formula & system & theory & remark & result \\
\hline
TiN(100) (clean surface) & surface Ti atom (bonded to 5 N, and to Cl of the adsorbate; level with the adsorbate-free surface's top heavy atom; one of 4 alike) beside intact adsorbed MoCl5, adsorption density 0.86 nm⁻² & r2SCAN ΔSCF on r2SCAN+rVV10 geometries & its lab check passed, but had no case like this; may be in another magnetic state & Ti 2p3/2 XPS shift due to initial-state effects, measured from the substrate's own peak 0.40 eV \\
hydroxylated anatase TiO2(001), with 4.7 terminal OH per nm² & Ti atom (in Cl2HOTi; bonded to O and 2 Cl, and to 2 O of the surface) of the adsorbed product of the step O-TiCl3* + H2O → O-TiCl2(OH)* + HCl (earlier: TiCl4 binds at O-H and loses Cl as HCl), coverage 0.78 per nm² & r2SCAN ΔSCF on r2SCAN+rVV10 geometries & not checked against measurements; the real surface's full reconstruction is left out; the product may have lower forms; less sure for a transition metal in a compound & Ti 2p3/2 CLS in the initial-state approximation, relative to Ti bonded to 4 Cl in an isolated TiCl$_4$ molecule -0.33 eV \\
amorphous SiO$_2$ with 4.1 OH groups/nm² & Ti atom (bonded to 4 F, and to 2 O of the surface) of intact adsorbed TiF4, adsorption density 0.69 nm⁻² & r2SCAN ΔSCF on r2SCAN+rVV10 geometries & not checked against measurements; one small patch, and a learned potential made the glass; the surface is metastable, as it has a lower form; less sure for a transition metal in a compound & Ti 2p3/2 CLS in the initial-state approximation, relative to Ti bonded to 4 F in an isolated TiF$_4$ molecule -0.48 eV \\
surface-hydroxylated (0001) α-Al$_2$O$_3$ (areal density of bridging OH = 15.3 nm⁻²) & Ti atom (bonded to 4 I, and to 3 O of the surface) of intact adsorbed TiI4, adsorption density 0.73 nm⁻² & r2SCAN ΔSCF on r2SCAN+rVV10 geometries & not checked against measurements; less sure for a transition metal in a compound & initial-state part of the Ti 2p3/2 shift (relative to Ti bonded to 4 I in gaseous titanium tetraiodide) -0.66 eV \\
clean Si(100)-p(2×2) surface with asymmetric dimers & Ti atom (bonded to 4 O, and to 2 Si of the surface) of intact adsorbed Ti(OMe)4, adsorption density 0.85 nm⁻² & r2SCAN ΔSCF on r2SCAN+rVV10 geometries & not checked against measurements; less sure for a transition metal in a compound & initial-state part of the Ti 2p3/2 shift (relative to Ti bonded to 4 O in gaseous Ti(OMe)4) 2.42 eV \\